Computed values

Pt4Se5STe2 (P1) by MACE-MPA-0 (machine-learned potential) (remark: doubtful: it includes the strain energy of another functional's geometry) → excess enthalpy over a mechanical mixture of Cm Pt2Se3Te and Cm Pt2S3Te 9.340 meV atom⁻¹